Crystal  Space group  System  Method  Remark  Result
BaPdGe₃  I4mm  -2% uniaxial strain along [110]  DFT-PBEsol  -  density of states within about 0.2 eV of the Fermi energy 0.371 states/eV per atom; elastic strain energy 2.588 meV per atom; longitudinal stress in uniaxial tension (+) or compression (−) -1.971 GPa
Li2BaSnTe2Se2  Fmm2  -  DFT-PBEsol  without LO-TO splitting  highest optical phonon frequency at Γ 329 cm-1
AlB₂N₂P  I4̄m2  -  DFT-PBEsol  doubtful  ε(0) 11.3
MgHfNi₂  Fm3̄m  -  SevenNet-0 (machine-learned potential)  -  polycrystalline shear modulus in the Voigt-Reuss-Hill approximation 28.07 GPa; E_VRH 79.06 GPa; c11 166.8 GPa; c12 132.0 GPa; c44 38.63 GPa; Hill-averaged Poisson ratio 0.408
La₄Zn₄Ge₂InSn  Imm2  -  MACE-MPA-0 (machine-learned potential)  -  mean atomic volume 25.0 Å³/atom
MgThBr6  P-31m  -  rVV10  -  direction-averaged hole mass m_h (harmonic mean) 1.550 mₑ; polycrystalline shear modulus in the Voigt-Reuss-Hill approximation 5.32 GPa; E_VRH 14.18 GPa; c11 22.85 GPa; c12 6.71 GPa; c13 4.10 GPa
MgRh₅  P6̄2m  -  DFT-r2SCAN  -  mean atomic volume 14.1 Å³/atom
Ti₃NbAl₂N₂  P3m1  -  DFT (LDA)  doubtful: it includes the strain energy of another functional's geometry  enthalpy of formation -1.31 eV per atom
Pb₂Zn₂S₃Te  Pm  -  DFT-HSE06  -  theoretical density 5.966 g/cm3; mean NN distance 2.489 Å; lattice parameter a 6.518 Å; length of lattice vector b 4.156 Å; unit-cell parameter c 7.913 Å; lattice angle β of the conventional cell 93.22 degrees
AgCu₂Sn₂  P6̄m2  -  PET-MAD-S 1.6 (machine-learned potential)  -  enthalpy of formation 0.25 eV per atom
SiC₃N₄  Pm  -  DFT-HSE06  -  calculated VBM–CBM gap 2.64 eV
Mn₂NiSi  P4/mmm  -  optB86b-vdW  doubtful: it includes the strain energy of another functional's geometry  enthalpy of formation -0.26 eV per atom
Ti₄NiCu₃  P4mm  -  DFT (LDA)  -  density of states within about 0.2 eV of the Fermi energy 0.621 states/eV per atom
Hf2TaSe4Te2  P3m1  +1% uniaxial strain along [1-100]  rVV10  -  mean atomic volume 26.6 Å³/atom
Ag2CdZrS4  I-42m  -1.5% biaxial strain in the (100) plane  PET-MAD-S 1.6 (machine-learned potential)  without LO-TO splitting  highest optical phonon frequency at Γ 365 cm-1
CaRu2Ge2  I4/mmm  -  DFT-HSE06  -  density of states within about 0.2 eV of the Fermi energy 0.224 states/eV per atom
BeCu₂SnTe₄  I4̄  -2.4% uniaxial strain along [100], other dimensions held  DFT-PBEsol  without LO-TO splitting  highest optical phonon frequency at Γ 458 cm-1
Sr₂Si₃GeO₁₀  P1̄  on the lattice of Ca2Si3GeO10  DFT-PBEsol  -  calculated VBM–CBM gap 4.32 eV
CaZrHf₂O₇  C2  +2% biaxial strain in the (001) plane  DFT-HSE06  doubtful: two programs disagree under PBEsol  longest center-to-vertex distance in the O coordination polyhedron 2.369 Å
NiAlGe  F4̄3m  -  DFT (LDA)  -  softest optical mode frequency at q = 0 (negative if unstable) 212.0 cm-1
Nb₈AsP₇  Cmm2  +1.6% biaxial strain in the (010) plane, other dimensions held  DFT-r2SCAN  without LO-TO splitting  highest optical phonon frequency at Γ 373 cm-1
MoRhP  P6̄2m  -  DFT-r2SCAN  -  theoretical density 9.356 g/cm3; mean NN distance 2.314 Å; lattice parameter a 6.017 Å; unit-cell parameter c 3.903 Å; mean distance between the molybdenum site and the 11 closest atoms 2.752 Å
Cu₂In  Cmcm  -  SOGGA11  -  calculated VBM–CBM gap 0.00 eV
La₂CuSi₃  P6̄m2  on the lattice of La2AgSi3  DFT-PBEsol  -  basal-plane resistivity due to electron-phonon scattering at room temperature 32.91 μΩ-cm; phonon-limited electrical resistivity ρ_c at room temperature 246.3 μΩ-cm; conduction-electron mean free path at room temperature 4.397 nm